Computed values

Q: What does GGA-PBEsol give for I_Cl in a sheet of TlOCl (on 1 of 8 sublattice sites) (remark: doubtful)?
A: The electron affinity (EA) is 5.96 eV.

Q: What does GGA-PBEsol give for the (10-11) face of hafnium gold nitride (HfAuN) (space group R-3m) (12.1 Å thick) (remark: doubtful: the cells may differ in a second way, such as a distortion that only some of them made, so their differences needn't come from the stated change)?
A: The electron affinity (EA) is 4.47 eV.

Q: What does PBEsol+U give for the (110) face of calcium vanadium oxide (Ca2V2O7) (space group C2/m) (5.6 Å thick)?
A: The electron affinity (EA) is 2.90 eV.

Task: estimate the DFT-LDA result for the (010) surface of Sc2SbBi (space group Pbcm) (3.6 Å film).
Answer: electron affinity (EA) 5.07 eV

Task: estimate the PBEsol+D3(BJ) result for the (101) face of K2SCl4Br2 (space group I4/m) (17.0 Å thick).
Answer: electron affinity (EA) 4.24 eV

Q: What does GGA-PBEsol give for a (100)-oriented slab of cesium cadmium arsenide (CsCdAs) (thickness ≈ 9 Å, indices referred to the ordered cell, P substituted for the outermost As)?
A: The electron affinity (EA) is 2.38 eV.

Q: What does BLYP give for an isolated sheet of Sc2O2ClBr (remark: doubtful)?
A: The electron affinity (EA) is 4.00 eV.

Task: estimate the r²SCAN result for the (001) surface of Ca2BN2F (space group Pnma) (14.9 Å film).
Answer: electron affinity (EA) 1.79 eV

Q: What does r²SCAN give for the (100) surface of CaPbO3 (space group Pnma) (8.9 Å film)?
A: The electron affinity (EA) is 5.39 eV.

Task: estimate the GGA-PBEsol result for the (010) face of lanthanum nickel titanium oxide (La2NiTiO6) (space group P2_1/c) (11.1 Å thick).
Answer: electron affinity (EA) 4.19 eV

Task: estimate the WC result for the (001) face of SiN2 (space group Pa-3) (4.4 Å thick).
Answer: electron affinity (EA) 2.80 eV

Q: What does GGA-PBEsol give for the (001) face of indium tin iodide (InSnI3) (space group C2/m) (11.6 Å thick)?
A: The electron affinity (EA) is 3.71 eV.